Calculated properties

hexagonal aluminum diboride (P6/mmm)
functional: DFT (r2SCAN)
DOS at EF: 0.117 states/eV per atom

alpha-iron
functional: DFT (PBEsol)
DOS at EF: 0.948 states/eV per atom
avg. Fermi velocity vF: 4.168 10⁵ m/s
spin polarisation of the electronic states near the Fermi level: 48.06 %
Voigt–Reuss–Hill shear modulus: 102.0 GPa
E_VRH: 265.7 GPa
C11: 320.7 GPa
lab value: shear modulus = 81.6 GPa (bcc), Young's modulus = 211.4 GPa (293 K, soft), C11 = 234 GPa (single crystal, 300 K)

ReSTe (P-6m2)
functional: PBE+D3(BJ)
DOS at EF: 0.780 states/eV per atom
spin polarisation of the electronic states near the Fermi level: 13.43 %
largest atomic spin magnetic moment: 0.354 μB

hexagonal hafnium mononitride (P63/mmc), +1% (0001) biaxial strain
functional: DFT (PBEsol)
DOS at EF: 0.266 states/eV per atom
energy difference ΔE with respect to the unstrained lattice: 4.222 meV/atom
⟨σ∥⟩ (tension positive): 6.318 GPa

tetragonal ZrVC2 (P4/mmm)
functional: DFT (r2SCAN)
DOS at EF: 0.487 states/eV per atom
avg. Fermi velocity vF: 4.084 10⁵ m/s
Voigt–Reuss–Hill shear modulus: 182.7 GPa
E_VRH: 441.3 GPa
C11: 486.9 GPa
C12: 144.9 GPa

cubic Ti3Zn (Pm-3m)
functional: DFT (PBE)
DOS at EF: 0.970 states/eV per atom
avg. Fermi velocity vF: 1.977 10⁵ m/s
Voigt–Reuss–Hill shear modulus: 52.80 GPa
E_VRH: 136.5 GPa
C11: 166.6 GPa
C12: 81.02 GPa

PdPtGeSi (Pm), at 10 GPa
functional: DFT-LDA
DOS at EF: 0.240 states/eV per atom

tetragonal CrReO6 (P4/mmm), at 2.5 gigapascals
functional: DFT (PBEsol)
DOS at EF: 0.298 states/eV per atom